compound  space group  functional  result
IrMn$_3$Nb$_2$  C2/m  r2SCAN  size of the spin moment per manganese atom with spin-orbit interaction included 3.06 μ_B
Sr2ZnRhO6  I4/m  HSE06  computed min. direct gap 1.27 eV
CoNiY$_6$  Pmc2$_1$  r2SCAN  product of resistivity and electron mean free path along the least favourable axis 66.9 ×10⁻¹⁶ Ω m²; charge-current spin polarization P$_j$ 3 %
CuMgS$_3$Sc  P2$_1$/m  r²SCAN shifted to the HSE06 gap  zero-frequency electronic refractive index 2.63; optical dielectric constant 6.93; refractive index at 589 nm 2.87; long-wavelength birefringence 0.119; Δn(589 nm) 0.224; direct-transition absorption onset at α = 1 × 10⁴ cm⁻¹ 2.51 eV
Ge$_3$OZr$_5$  P6$_3$/mcm  r2SCAN  K$_0$ 152 GPa
Ac$_2$BrF$_5$  Immm  r2SCAN  effective electron mass in the c direction 0.39 m0; electron effective mass along a 0.41 m0; m$_e$* along b 0.60 m0
InMoTi$_2$  P4/mmm  r2SCAN  real part of the relative permittivity at 633 nm 14; imaginary part of the dielectric constant at a wavelength of 633 nm 27
BrGa$_5$I$_4$  I4  r²SCAN+rVV10  effective mass of holes in the a–b plane 0.27 m0; hole effective mass along c 0.26 m0